Calculated properties

Si<sub>3</sub>H<sub>8</sub>(ads) → SiH<sub>3</sub>SiH<sub>2</sub>SiH<sub>2</sub>(ads) + H(ads) on WSi<sub>2</sub>(112) (tetragonal, Si termination, O precoverage 12.9 nm⁻²), slab area 1.24 × 10⁻¹⁴ cm² per cell by harmonic transition-state theory on rev-vdW-DF2 (remark: this method missed its lab check on clean surfaces' barriers; the surface itself rearranges; may include a further rebuilding of the surface) → log10 of the reverse reaction rate per site in s⁻¹ at unit coverages and 300 °C 0.4, log10 of the reactive uptake coefficient at 300 °C, excluding site blocking by the layer -9.2
Ru at the Σ9 symmetric tilt GB in fcc Ir with boundary plane (221) and tilt axis [1-10], on Ir sites, solute coverage 2.25 atoms/nm² by r2SCAN + Landauer transport (remark: this method missed its lab check on pure metals' clean boundaries; may not be converged) → solute-induced increase in specific grain boundary resistance 0.020 fΩ m², RA product 0.654 fΩ m², mean reflection coefficient for electrons 56.2 %, G/A (Landauer) 0.8588 ×10¹⁵ S/m²